We ran vdW-DF3-opt1 on SnGeSTe [Pmn21] and found that its electron band mass is 0.40 m_0. We ran rVV10 on Zn2F3I [Cm] (remark: doubtful) and found that its harmonic average of the effective mass of holes over crystal directions is 1.129 m_0.